the reaction Ru(cymene)(chd)* → Ru(cymene)* + chd* on Ru(10-15) precovered with 5.9 CO per nm², 1.69 nm² cell, chd: 1,3-cyclohexadiene, cymene: p-cymene by r2SCAN+rVV10//rev-vdW-DF2 (remark: the same calculation in rev-vdW-DF2 missed its lab check on clean surfaces' barriers; any barrier to entering the layer is left out) → transition-state level on the energy profile, with the gas-phase reactant as zero -4.58 eV
decomposition of surface-bound CH3OH to surface-bound CH2OH and H on Rh(211) with 5.6 coadsorbed Cl atoms per nm², in-plane cell area 1.07 nm² by RPBE//rev-vdW-DF2 (remark: the barrier may be too high, as the path starts above the reactants' lowest state; any barrier to entering the layer is left out) → transition-state level on the energy profile, with the gas-phase reactant as zero 0.95 eV
Ir(CH2CHCH2)3(ads) → Ir(CH2CHCH2)2(CH2CHCH)(ads) + H(ads) on Ir(211) at a CO precoverage of 7.7 nm⁻², in-plane cell area 1.82 nm² by optB88-vdW//rev-vdW-DF2 (remark: the same calculation in rev-vdW-DF2 missed its lab check on clean surfaces' barriers; any barrier to entering the layer is left out) → transition-state level on the energy profile, with the gas-phase reactant as zero -1.73 eV
the reaction SiH(CH3)3* → Si(CH3)3* + H* on Mo(110) precovered with 10.7 O per nm², 1.12 nm² cell by r2SCAN+rVV10//rev-vdW-DF2 (remark: the same calculation in rev-vdW-DF2 missed its lab check on clean surfaces' barriers; the layer has a lower arrangement that the search missed; the barrier may be too high, as the path starts above the reactants' lowest state; the saddle has no imaginary mode on a rigid slab; any barrier to entering the layer is left out) → transition-state level on the energy profile, with the gas-phase reactant as zero -0.38 eV
reaction Ru(tmm)(CO)3* → Ru(tmm)(CO)2* + CO* on Al-terminated RuAl(100) precovered with 14.9 Al per nm², 1.61 nm² cell, tmm: trimethylenemethane by optB88-vdW//rev-vdW-DF2 (remark: the same calculation in rev-vdW-DF2 missed its lab check on clean surfaces' barriers; the saddle has no imaginary mode on a rigid slab; the surface itself rearranges; the layer is metastable) → transition-state level on the energy profile, with the gas-phase reactant as zero -2.48 eV
dissociation of adsorbed AlCl3 into adsorbed AlCl2 and Cl on Al/Sc-terminated Al3Sc(111) with 5.2 preadsorbed I atoms per nm², in-plane cell area 1.16 nm² by r2SCAN+rVV10//rev-vdW-DF2 (remark: the same calculation in rev-vdW-DF2 missed its lab check on clean surfaces' barriers; the saddle has no imaginary mode on a rigid slab; the layer rearranges into a higher form than its reference, and a lower one may exist; any barrier to entering the layer is left out) → transition-state level on the energy profile, with the gas-phase reactant as zero -0.63 eV
SiH2I2* → SiHI2* + H* on I-precovered, Si-terminated tetragonal MoSi2(112) (5.6 I/nm²), in-plane cell area 1.24 nm² by r2SCAN+rVV10//rev-vdW-DF2 (remark: the same calculation in rev-vdW-DF2 missed its lab check on clean surfaces' barriers; the barrier may be far too high, as the path may not begin at the reactant's lowest pose; the surface itself rearranges; the layer rearranges into a higher form than its reference, and a lower one may exist; the search may have missed a lower arrangement of the layer) → transition-state level on the energy profile, with the gas-phase reactant as zero 0.93 eV
reaction SiCl3N(C(CH3)(NCH(CH3)2))(CH(CH3)2)* → iPr-amd* + SiCl3* on Ni/Si-terminated NiSi(010) (axes b < a < c), iPr-amd: N,N'-diisopropylacetamidinate by rev-vdW-DF2 (remark: this method missed its lab check; the path may rise further; only an estimate, as no saddle converged) → transition-state level on the energy profile, with the gas-phase reactant as zero -0.31 eV
reaction Si2Cl6* → 2 SiCl3* on Si-terminated IrSi(011) (axes b < a < c) precovered with 3.8 PF3 per nm², in-plane cell area 1.57 nm² by RPBE//rev-vdW-DF2 (remark: only an estimate, as no saddle converged) → transition-state level on the energy profile, with the gas-phase reactant as zero 5.01 eV